1. InAl3Sb2As2 (space group Amm2, No. 38): HSE06 theoretical band gap 0.95 eV
2. ZrTi2ZnIn2 intermetallic (space group I4/mmm, No. 139): PBEsol theoretical band gap 0.00 eV